Simulation summary

- Ag-Ni compound Ag5Ni3 [P2/m, No. 10]: HSE03 calculated energy gap 0.00 eV
- AlB3NP3 [Pm, No. 6]: LDA calculated energy gap 0.00 eV
- vanadium cobalt iridium silicide V2CoIrSi2 [P-4m2, No. 115], -1% strain applied along the [110] axis: HSE06 calculated energy gap 1.15 eV
- lithium calcium lead chloride Li2CaPbCl6 [R3, No. 146], +3% strain along the [0001] axis, no transverse cell relaxation: r²SCAN-L calculated energy gap 4.57 eV
- C7H5Br2NO2 [P-1, No. 2], +1.5% strain applied along the [001] axis: SG4 calculated energy gap 2.66 eV
- CrPdP [P-62m], spins up-up-down: GGA-PBEsol calculated energy gap 0.00 eV
- GeSeTe [Immm, No. 71], pressure: 1.5 GPa: SOGGA calculated energy gap 0.00 eV
- Sc-Nb-Ru-In compound ScNbRuIn [P4mm, No. 99], -0.8% strain applied along the [100] axis: mTASK calculated energy gap 0.00 eV
- SrHfN2O8 [P-3, No. 147]: HSE12 calculated energy gap 6.18 eV
- tin indium telluride SnIn4Te7 [P-3m1, No. 164]: HSE06 calculated energy gap 0.00 eV
- Ru-Co-Ni-Al compound Ru2CoNiAl4 [P4/mmm, No. 123], P4/mmm atomic arrangement with 33% mixed pairs: GGA-PBEsol calculated energy gap 0.00 eV
- manganese nickel sulfide MnNi3S4 [P-43m, No. 215]: PBEsol+SOC calculated energy gap 0.00 eV
- Sn2SiPTe2 [P-4m2, No. 115]: HSEsol calculated energy gap 0.00 eV
- chalcopyrite cadmium germanium phosphide: M06-SX calculated energy gap 1.83 eV [lab value: band gap = 1.72 eV (chalcopyrite, 298 K, direct)]
- CH3N3O2S [P-1, No. 2], +3% strain applied along the [001] axis: LDA calculated energy gap 4.26 eV
- calcium molybdenum oxide Ca2MoO4 [I4/mmm, No. 139]: GGA-PBEsol calculated energy gap 0.00 eV